DFT results

When the reaction Zr-O + H2O → Zr-OH + H-O of one molecule with one Zr-O bond in non-crystalline Zr₂Al₂O₇ (at one 2.28 Å bond picked as typical, with the attacked Zr bonded to 8 O, and the leaving O to 2 Al and 2 Zr at angles of 99°, 102° and 135° to the bond, with the molecule beside it, before it reacts) is calculated with r2SCAN+rVV10 (remark: a learned potential made the glass; other bonds change too), the q_Bader(attacked Zr) is 2.67 e, the Bader charge on the leaving O atom is -1.54 e, the Bader effective charge of the O atom originating from the molecule is -1.40 e and the Bader charge of the transferred hydrogen is 0.64 e.
When the reaction Zr-O + H2O → Zr-OH + H-O of one molecule with one Zr-O bond in non-crystalline ZrO₂ (reactant complex, one representative bond of original length 2.02 Å between the attacked Zr (bound to 7 O) and the leaving O (bound to 3 Zr, at 107° and 145° to the bond)) is calculated with r2SCAN+rVV10 (remark: a learned potential made the glass; other bonds change too), the q_Bader(attacked Zr) is 2.66 e, the Bader charge on the leaving O atom is -1.32 e, the Bader effective charge of the O atom originating from the molecule is -1.35 e and the Bader charge of the transferred hydrogen is 0.63 e.